First-principles data

| Compound | System | Functional | Remark | Activation barrier (from the adsorbed state) [eV] | Transition-state energy (relative to the separated reactants) [eV] | Reverse barrier (from the adsorbed products) [eV] | Overall barrier (largest rise from any state to a later one, desorption included) [eV] |
|---|---|---|---|---|---|---|---|
| α-cristobalite SiO₂(101) with a single-silanol density of 4.9 nm⁻² | reaction O-H* + SiI4 → O-SiI3* + HI (first ligand exchange), in-plane supercell area of 1.63 nm² | HSE06-D3(BJ)//r²SCAN+rVV10 with a CCSD(T) cluster correction | r2SCAN+rVV10 missed its lab check on barriers | 1.16 | 0.32 | 1.55 | 1.16 |